Computed values

Within DFT-HSE06, AuPdSn (P4/nmm) is found to have a volume per atom of 19 A^3/atom.
Within HSE12, InGa4As4Sb (Cm) is found to have a mh* (harmonic average over directions) of 0.124 m0.
Within DFT-PBEsol, GaAlPSb (Pmm2) ((010) plane strained biaxially by +1%) (remark: without LO-TO splitting) is found to have a top zone-centre optical mode of 391 cm^-1.
BeZnSe2 (Pmc21) was studied in MS1, where its volume per atom equals 20 A^3/atom.
Within DFT-PBEsol, Zr2Bi (I4/mmm) (on the lattice of Ti2Bi) is found to have a calculated Eg of 0.0 eV.
Sc3In3ZrSe8 (R-3m) was studied in HLE16, where its mh* (harmonic average over directions) equals 0.269 m0.
Pb2SiO4 (I4/mmm) was studied in DFT-HSE06 (remark: doubtful: the cell is unstable against strain in DFT), where its elastic modulus C11 equals 176.4 GPa, its elastic modulus C12 equals 88.07 GPa, its elastic modulus C13 equals 32.82 GPa, its elastic modulus C33 equals 37.03 GPa and its elastic modulus C44 equals -37.61 GPa.
Within DFT-PBEsol, Mg4ZnCdS6 (C2/m) (at 5 GPa) (remark: without LO-TO splitting) is found to have a top zone-centre optical mode of 394 cm^-1.